The band of the antisymmetric Si-O stretch of O bonded to two Si (the lower in wavenumber of 2 such; 3 modes per cell) on SiO2(101) (α-cristobalite) terminated by 2.4 OH and 2.4 trimethylsilyloxy groups per nm² (cell covering 1.6 square nanometres) was studied in DFT (PBEsol) (remark: one of several forms of this termination), where its average length of the stretching bonds equals 1.636 Å.
An In atom (with a share of the trapped electrons; neighbours O at 2.07, 2.19, 2.37, 2.37 and 2.46 Å; nearest metal Zn at 2.71 Å; 2.0 Å from the defect) at an O vacancy (charge 0; the missing O was bonded to 1 In and 3 Zn; nearest metals Zn at 1.7 Å, Zn at 1.9 Å, In at 2.0 Å, Zn at 2.5 Å and Ga at 3.5 Å) in amorphous InGaZnO4 was studied in HSE06 on r2SCAN geometries (remark: such values missed their lab check, which had only other elements; a learned potential made the glass; it may ionize in a larger cell), where its ¹¹⁵In C_Q equals -337 MHz and its quadrupole asymmetry parameter η equals 0.74.
Within rev-vdW-DF2//r2SCAN+rVV10, the reaction N-H* + SiH3(NSi2H6) → N-SiH3* + disilazane (first ligand exchange) on β-Si3N4(0001) bearing 6.0 NH2 groups and 6.0 NH groups per nm² (cell cross-section 1.50 nm² parallel to the surface) (remark: r2SCAN+rVV10 missed its lab check on barriers; a higher saddle may lie on the way; a lower path may exist) is found to have a transition-state energy relative to the adsorbed state of 0.94 eV, an apparent activation energy (TS relative to the separated reactants) of 0.54 eV, an energy barrier of the reverse surface reaction, from adsorbed products of 1.01 eV and an energetic span δE, max(Ej − Ei) with state j after state i, desorption included of 0.94 eV.
the gas-phase dissociative ionization e⁻ + GeH3(OiPr) → GeH3 + OiPr⁺ (rearranged) + 2 e⁻ was studied in CCSD(T)//ωB97X-D3(BJ) (remark: not checked against measurements), where its reaction threshold energy from thermochemistry at 0 K equals 9.51 eV.
An In atom (bonded to 5 O; to 6 O without the defect; 2.77 Å from the defect) at an O vacancy (charge +2; the missing O was bonded to 3 In and 1 Ga; nearest metals In at 2.2 Å, Ga at 2.3 Å, In at 2.3 Å, In at 2.8 Å and Ga at 3.1 Å) in amorphous indium-gallium oxide (3:1 In:Ga) was studied in DFT (r2SCAN) (remark: not checked against measurements; a learned potential made the glass; without the cell's charged background, about 0.2 eV higher per unit of positive charge; with the core hole its sign may differ), where its In 1s binding energy shift without final-state effects, relative to the In average in the defect-free film equals -0.13 eV and its In 1s BE shift (initial state only, same atom, defective minus pristine) equals 0.18 eV.
Within PBE0-D3(BJ), gaseous Al(guan)3 (guan: N,N'-diisopropyl-2-dimethylamidoguanidinato) is found to have a dipole moment of 0.43 D, a HOMO energy level of -5.27 eV, a calculated HOMO-LUMO energy gap of 5.03 eV, a zero-point vibrational energy of 2296.9 kJ mol⁻¹, an absolute entropy at 298 K (standard state) of 1054 J/(mol K) and a harmonic vibrational frequency of the most intense IR band of 1579 cm-1.
Within DFT (r2SCAN), the 11 non-hydroxyl O atoms (those within 4 Å of the defect) at interstitial H (charge -1; as a hydroxyl; nearest metals Zn at 2.4 Å, In at 2.4 Å, In at 2.8 Å, Zn at 3.0 Å and In at 3.0 Å) in amorphous indium-zinc oxide (1:2 In:Zn) (remark: not checked against measurements; a learned potential made the glass; it may ionize in a larger cell; metals trap two of the electrons, and in HSE06 such forms are almost never as stable as charge +1; without the cell's charged background, about 0.2 eV higher per unit of positive charge) is found to have a mean O 1s ΔBE (initial state, same atoms, defective minus defect-free) of -0.01 eV.
cyclo[C(CHCH)CHCHCHCH]* → cyclo[C(CHC)CHCHCHCH]* + H* on Ru(10-11) was studied in r2SCAN+rVV10//rev-vdW-DF2 (remark: not checked against measurements), where its energy of reaction with all species adsorbed separately equals -0.48 eV.
Within ωB97M-V//ωB97X-D3(BJ), the gas-phase dissociation MnMe⁺ → Mn + CH3⁺ (remark: not checked against measurements) is found to have an energy of dissociation at 0 K of 4.33 eV.
Co(acac)2 adsorbed on Co/Si-terminated CoSi(100) (acac: acetylacetonate) was studied in optB88-vdW//rev-vdW-DF2 (remark: the same calculation in rev-vdW-DF2 missed its lab check), where its surface binding energy of the adsorbate, Eb (negative if bound) equals -3.03 eV and its E_f (vs. Co(s), CH4(g), H2O(g), H2(g)) equals 7.93 eV.
Within scalar-relativistic ωB97M-V, the Kr + Os system (two neutral atoms in free space) (ΔE = E_pair − ΣE_atom, lowest electronic state identified) (remark: not checked against measurements) is found to have an energy relative to the separated atoms at R = 0.8 Å of 577.2 eV, an energy relative to the separated atoms at R = 0.9 Å of 358.6 eV and an energy relative to the separated atoms at R = 1 Å of 226.6 eV.
Within rev-vdW-DF2, an ordered monolayer of the thiol C10H5F17S (R-SH → RS* + H*, R = 1H,1H,2H,2H-perfluorodecyl, H* on a surface anion) on bare wurtzite ZnO(10-10) (surface density 2.39 molecules per nm², 2 in each cell) (remark: not checked against measurements) is found to have an energy of reaction per attached molecule starting from the unfunctionalised substrate and the gas (negative if downhill) of -2.57 eV and an area-normalized reaction energy with respect to the uncoated substrate and the vapor (negative values favorable) of -6.1 eV/nm².
Within r2SCAN molecular dynamics, the recoil ejection of O from the surface of pristine W(110) after an uptake of 7.1 O atoms nm⁻² (outermost surface O, 3-fold coordinated to W, kicked straight out along the normal, lateral cell area 0.85 nm², 0 K) (remark: not checked against measurements) is found to have an estimated residual outward kinetic energy of O after escape, for a recoil energy of 7.773 eV of 0.25 eV and an estimated residual outward kinetic energy of O after escape, for a recoil energy of 10.6 eV of 3.12 eV.
Within DD-r2SCAN, substitutional silicon on the zirconium site (Si_Zr) in monoclinic O2Zr (space group P2_1/c) (lowest-energy structure taken separately for each charge) (remark: not checked against measurements) is found to have an Ω_rel at q = 0 of 3.6 Å^3, a formation energy sensitivity to equibiaxial tensile strain in the (001) plane for the defect with charge 0, ∂E_form/∂ε of 151 meV/% and a ∂E_form/∂ε for [100] uniaxial loading with free lateral relaxation, tensile strain positive, charge 0 of 10 meV/%.
Within hybrid DFT (HSE06), Fe on W's site beside an adatom of H in free-standing monolayer 2H-WS2 (remark: such values missed their lab check) is found to have a (2−/−) thermodynamic transition level above the valence band edge of 2.54 eV, a (2−/−) thermodynamic transition level below the conduction band edge of -0.18 eV and a (-1/-2) transition level referenced to vacuum of -3.57 eV.
Within r2SCAN+rVV10, an unsupported (101) nanosheet comprising 8 cationic layers of orthorhombic Pca21-Hf0.5Zr0.5O2 (polar axis c, Hf and Zr in alternate planes, with 1 × (O replaced by N on the positive face and O replaced by F on the negative face) per 37 Å² cell) (remark: not checked against measurements) is found to have a mean Bader charge of the cations in cation layer 7 from the face the polarization points toward of 2.67 e and a mean Bader charge of the cations in cation layer 8 from the face the polarization points toward of 2.63 e.